Computed values

| formula | symmetry | system | method | remark | result | experiment |
|---|---|---|---|---|---|---|
| Cu4SiP8 | I41/a | - | PBEsol | - | net magnetic moment 0.00 μB/atom | - |
| AlZr<sub>2</sub>Ge | #11 | - | r2SCAN | - | formation energy -0.77 eV/atom | - |
| HfZn<sub>8</sub>Cu<sub>16</sub>Si<sub>7</sub>S<sub>32</sub> | #8 | - | r2SCANh | - | formation energy -0.76 eV/atom | - |
| UCr<sub>2</sub>O<sub>6</sub> | #162 | (10-11)-oriented surface | HSE06, as a correction to r2SCAN+rVV10 | about 0.8 eV more on a face of like energy | ionisation energy by HSE06 7.12 eV; electron affinity by HSE06 at the most stable face 4.38 eV | - |
| Pd<sub>2</sub>Lu<sub>7</sub>Te<sub>2</sub> | #44 | (013)-oriented surface | r2SCAN | - | surface energy 0.93 J/m2 | - |
| ordered Bi<sub>2</sub>Te<sub>1.5</sub>Se<sub>1.5</sub> | #160 | Zn in an interstitial position | the study of a defect (r2SCAN+rVV10, against HSE06's band edges) | - | defect's formation energy in mid-gap, under the growth that favours it 0.45 eV; interstitial's formation energy in mid-gap, from its element -0.47 eV | - |
| SnHf<sub>3</sub> | #139 | (100)-oriented surface | r2SCAN+rVV10 | - | surface energy 1.93 J/m2 | - |
| 2H-aluminum nitride | - | - | HSE06 | - | calculated least direct gap 5.62 eV; density 3.28 g/cm³ | band gap = 6.2 eV (2H, direct), density = 3.26 g/cm³ (hexagonal, theoretical) |
| CdHfB<sub>2</sub>O<sub>6</sub> | #148 | - | an optimally tuned hybrid with spin-orbit coupling | - | calculated band gap 6.96 eV | - |
| SnIn<sub>2</sub>CdP<sub>4</sub> | #121 | - | the study of doping limits (r2SCAN, against HSE06's band edges) | - | n-type doping limit below the conduction-band bottom -0.066 eV; p-type doping limit above the valence-band top 0.50 eV | - |
| Sn<sub>4</sub>NiZn<sub>3</sub>P<sub>16</sub>O<sub>48</sub> | #1 | - | r2SCAN | - | calculated band gap 2.49 eV | - |
| InCo<sub>2</sub>Y<sub>2</sub> | #65 | - | r2SCAN | - | net magnetic moment 0.00 μB/atom | - |